Simulation summary

According to DFT-r2SCAN, AlSb (F-43m) with Ge on 1.56% of the Sb sites (2.7×10²⁰ cm⁻³) (periodic array of neutral dopants, at the undoped r2SCAN+rVV10 lattice, site symmetry -43m) (remark: not checked against measurements) has a mean NN distance d<sub>NN</sub> of Ge of 2.472 Å, a displacement Δr of Ge relative to the host lattice site of 0.00 Å and a mean NN distance d<sub>NN</sub> of the replaced atom (undoped host) of 2.667 Å. At the DFT-r2SCAN level, Ge-doped Zn<sub>2</sub>SnO<sub>4</sub> (P<sub>4122</sub>) with 6.25% of the Sn sites substituted (7.7×10²⁰ cm⁻³) (periodic array of neutral dopants, at the undoped r2SCAN lattice, site symmetry 2) (remark: not checked against measurements) shows a mean NN distance d<sub>NN</sub> of Ge of 1.938 Å, a distance from Ge to its closest neighboring atom of 1.884 Å, a max. Ge NN distance of 1.987 Å, a displacement Δr of Ge relative to the host lattice site of 0.02 Å and a mean NN distance d<sub>NN</sub> of the replaced atom (undoped host) of 2.076 Å.